{"compound": "GdMnRuSi2", "space_group": "I-4m2", "system": "on the lattice of GdMnRuGe2", "method": "DFT-PBEsol", "net moment [μB per atom]": 0.87}
{"compound": "VNiO4", "space_group": "P2/c", "system": "at 4.5 GPa", "method": "DFT (r2SCAN)", "net moment [μB per atom]": 0.17}
{"compound": "Ni2Pd2Co4Fe11Mn", "space_group": "I4mm", "system": "lattice parameters set to MnFe11Pt4Pd2Ni2 values", "method": "DFT-PBEsol", "net moment [μB per atom]": 2.06}
{"compound": "Co4PtCu", "space_group": "P-6", "method": "DFT (r2SCAN)", "net moment [μB per atom]": 1.33}
{"compound": "WMoRb2Cl12", "space_group": "R-3m", "system": "under biaxial strain of +3% in the (0001) plane", "method": "DFT-PBEsol", "net moment [μB per atom]": 0.12}
{"compound": "Cs2ReCl6", "space_group": "Fm-3m", "method": "hybrid DFT (HSE06)", "net moment [μB per atom]": 0.33}
{"compound": "FeTa", "space_group": "Pm-3m", "system": "parallel spin alignment", "method": "hybrid DFT (HSE06)", "net moment [μB per atom]": 0.49}
{"compound": "In8PdCe2", "space_group": "P4/mmm", "system": "at 1 GPa", "method": "DFT-PBEsol", "net moment [μB per atom]": 0.10}
{"compound": "NiPt2Fe", "space_group": "P4/mmm", "system": "under biaxial strain of -1.5% in the (001) plane", "method": "LDA (VWN)", "net moment [μB per atom]": 1.13}
{"compound": "Zn12Cr", "space_group": "Im-3", "method": "DFT (r2SCAN)", "remark": "not the ground state", "net moment [μB per atom]": 0.27}
{"compound": "Cu2Ni9Fe", "space_group": "P4/mmm", "system": "+2.4% axial strain in the [001] direction", "method": "DFT-PBEsol", "net moment [μB per atom]": 0.61}
{"compound": "Co4Nb3B5C2", "space_group": "Cmcm", "method": "DFT-PBE", "net moment [μB per atom]": 0.00}
{"compound": "La2CoCuO6", "space_group": "R-3", "method": "v2-sregTM", "net moment [μB per atom]": 0.20}
{"compound": "SnMoHf2Te6S2", "space_group": "P2/m", "method": "DFT (LDA)", "net moment [μB per atom]": 0.12}
{"compound": "Al6CrTa", "space_group": "P4/mmm", "method": "DFT (r2SCAN)", "net moment [μB per atom]": 0.23}
{"compound": "Mn2Ge", "space_group": "P63/mmc", "system": "spins alternating (11-20) planes", "method": "DFT-PBEsol", "net moment [μB per atom]": 0.00}